Computed values

BaSr4Ta4O15 (space group No. 156) | r²SCAN (remark: doubtful: the cell and its end members may not have kept one structure) | mixing energy relative to Ba5Ta4O15 and Sr5Ta4O15 in the P-3m1 structure: -2.441 meV/atom
Ba2Sr3Ta4O15 (space group No. 156) | SevenNet-l3i5 (machine-learned potential) (remark: doubtful: the cell and its end members may not have kept one structure) | mixing energy relative to Ba5Ta4O15 and Sr5Ta4O15 in the P-3m1 structure: 4.394 meV/atom